## amorphous InGaZnO4 with a low mass density of 4.75 g cm⁻³, Zn atom (bonded to 4 O at 1.89 to 2.32 Å), melt-quench model no. 3, without defects
r²SCAN with semicore states results
remark: such values missed their lab check; a learned potential made the glass
nuclear quadrupole coupling constant C_Q of ⁶⁷Zn: 39.5 MHz